Simulation summary

crystal & space group & lab value & functional & remark & result \\
\hline
Ba$_6$CeO$_8$ & Fm$\bar{3}$m, No. 225 & - & HSE & - & computed direct band gap 4.22 eV \\
Cu$_2$CdTiTe$_4$ & P$\bar{4}$2m, No. 111 & - & r2SCANh & - & computed direct band gap 1.46 eV; crystal density 5.65 g/cm^3; decomposition energy ΔE$_d$ (compound minus competing phases) 60 meV/atom \\
K$_4$Pr$_2$Se$_3$S$_4$ & P2, No. 3 & - & HSE & 4f levels left out & computed direct band gap 1.93 eV; computed band-gap energy (incl. SOC) 1.64 eV \\
Tl$_4$MgNb$_2$O$_8$ & P$\bar{3}$1m, No. 162 & - & HSE & - & computed direct band gap 3.24 eV; computed band-gap energy (incl. SOC) 3.08 eV; crystal density 6.01 g/cm^3; decomposition energy ΔE$_d$ (compound minus competing phases) 35 meV/atom \\
LiThAgAs$_2$ & P3m1, No. 156 & - & HSEsol & - & computed direct band gap 1.73 eV; computed band-gap energy (incl. SOC) 1.08 eV; crystal density 7.58 g/cm^3; decomposition energy ΔE$_d$ (compound minus competing phases) -9 meV/atom \\
CuFeSeS & Pmm2, No. 25 & - & HSE & - & computed direct band gap 1.36 eV \\
Y$_2$AlTeSeBr$_3$Cl$_2$ & C2, No. 5 & - & HSE & - & computed direct band gap 3.56 eV \\
Ge$_3$Si & P$\bar{4}$m2, No. 115 & - & HSE & - & computed direct band gap 1.18 eV; computed band-gap energy (incl. SOC) 0.81 eV; crystal density 4.61 g/cm^3; decomposition energy ΔE$_d$ (compound minus competing phases) 11 meV/atom \\
Mn2FeO3 & C2/m & - & r2SCAN+U & - & computed direct band gap 1.84 eV \\
Zn$_3$In$_2$MoO$_9$ & Cmcm, No. 63 & - & HSE & - & computed direct band gap 3.28 eV; crystal density 6.21 g/cm^3; decomposition energy ΔE$_d$ (compound minus competing phases) 97 meV/atom \\
YTa$_2$O$_5$N & Pc, No. 7 & - & HSEsol & - & computed direct band gap 4.16 eV; crystal density 8.40 g/cm^3; decomposition energy ΔE$_d$ (compound minus competing phases) 58 meV/atom \\
In$_4$TeSe$_2$ & Pnnm, No. 58 & - & HSE & - & computed direct band gap 0.30 eV \\
HgAl2S4 & I-4 & density = 4 g/cm³ & HSE & - & computed direct band gap 3.25 eV; computed band-gap energy (incl. SOC) 3.15 eV; crystal density 3.98 g/cm^3; decomposition energy ΔE$_d$ (compound minus competing phases) -33 meV/atom \\
PdO$_2$ (palladium dioxide) & Pnma, No. 62 & - & HSE & - & computed direct band gap 2.25 eV \\
GdTaO$_3$ & P2$_1$, No. 4 & - & HSE & - & computed direct band gap 2.43 eV; computed band-gap energy (incl. SOC) 2.33 eV \\
CsVN$_2$ & Fd$\bar{3}$m, No. 227 & - & HSE & - & computed direct band gap 1.28 eV \\
W2TeSeS2 & Amm2, no. 38 & - & r2SCAN+rVV10 & - & computed direct band gap 1.33 eV \\
Zn$_2$AsP & Pca2$_1$, No. 29 & - & HSE & - & computed direct band gap 1.59 eV; crystal density 5.30 g/cm^3; decomposition energy ΔE$_d$ (compound minus competing phases) 53 meV/atom \\
MnGeO$_4$ & P2/c, No. 13 & - & HSE & - & computed direct band gap 3.03 eV \\
SbICl$_2$ & P2$_1$/c, No. 14 & - & HSE06+D3 & - & computed direct band gap 3.65 eV; crystal density 4.19 g/cm^3; decomposition energy ΔE$_d$ (compound minus competing phases) 26 meV/atom \\
KNaAl$_2$Sb$_8$ & Pm, No. 6 & - & HSE & - & computed direct band gap 0.48 eV \\
FeVO4 & P-1 & FeVO4 (phase I, P-1): band gap = 2.1 eV & r2SCAN+U & - & computed direct band gap 2.06 eV \\
LuAgMg$_4$S$_6$ & Fddd, No. 70 & - & HSE & - & computed direct band gap 3.41 eV \\
Cu$_3$AlGeS$_5$ & P1, No. 1 & - & r²SCAN & - & computed direct band gap 0.85 eV \\